Calculated properties

Compound & Space group & System & Functional & Remark & Result & measured \\
\hline
AlInO$_{4}$Zn & R3m, rhombohedral & +1% biaxial strain in the (0001) plane & SevenNet-0 (machine-learned potential) & - & energy relative to the unstrained cell 1.761 meV/atom; mean in-plane stress, positive in tension 2.399 GPa & - \\
Ge$_{4}$O$_{8}$PbW & P2/m, monoclinic & on the lattice of Ge4WSnO8 & RPBE & - & density of states within about 0.4 eV of the Fermi level 0.239 states/eV per atom & - \\
AlNZr$_{3}$ & Pm$\bar{3}$m, cubic & on the lattice of Ti3AlN & GGA-PBEsol & - & mean distance to the nearest neighbour 2.215 Å; mean distance from the Zr site to its 2 nearest neighbours 2.046 Å & - \\
LuO$_{7}$Si$_{2}$Y & C2, monoclinic & - & GGA-PBE & - & lattice constant a 6.867 Å; lattice constant b 8.998 Å; lattice constant c 4.779 Å; density 4.968 g/cm³; mean distance to the nearest neighbour 1.752 Å; β of the conventional cell 102.0 ° & - \\
Si$_{3}$W$_{5}$ & I4/mcm, tetragonal & +2% uniaxial strain along [001] & WC & - & density of states within about 0.4 eV of the Fermi level 0.579 states/eV per atom & - \\
GeO$_{4}$Zr & I4$_{1}$/a, tetragonal & +2.4% biaxial strain in the (110) plane & GGA-PBEsol & - & lattice constant c 10.79 Å; density 5.898 g/cm³; mean distance to the nearest neighbour 1.843 Å; shortest distance from O to its first shell of neighbours 1.784 Å; longest distance from O to its first shell of neighbours 1.798 Å; strain normal to the (110) plane -2.012 % & unstrained GeO4Zr (I41/a): a = 4.866, c = 10.55 Å (X-ray diffraction) \\
AlC$_{3}$Nb$_{4}$ & P6$_{3}$/mmc, hexagonal & -2.25% biaxial strain in the (11-20) plane & r²SCAN & - & volume 12.6 Å³/atom & - \\
Co$_{2}$Mo & Fd$\bar{3}$m, cubic & - & r2SCAN+rVV10 & - & magnetic moment 1.34 μB/atom & - \\
Cd$_{2}$Te$_{3}$Zn & Cm, monoclinic & +1% uniaxial strain along [001], other dimensions held & mBJ & - & electron effective mass 0.14 m_e & - \\
C$_{3}$Nb$_{2}$Ta & C2/m, monoclinic & - & r2SCAN+rVV10 & doubtful: it includes the strain energy of another functional's geometry & formation energy -0.61 eV/atom & - \\
ordered Si$_{2.5}$Ge$_{0.5}$C$_{2}$ & I$\bar{4}$m2, tetragonal & +1.5% uniaxial strain along [001], other dimensions held & GGA-PBEsol & doubtful: the k-mesh, or the interpolation on it, may be too coarse & density of states within about 0.2 eV of the Fermi level 0.137 states/eV per atom & - \\
O$_{4}$SiTi & Cmmm, orthorhombic & on the lattice of SnSiO4 & GGA-PBE & - & mean distance to the nearest neighbour 1.891 Å; mean distance from the Ti site to its 6 nearest neighbours 2.014 Å & - \\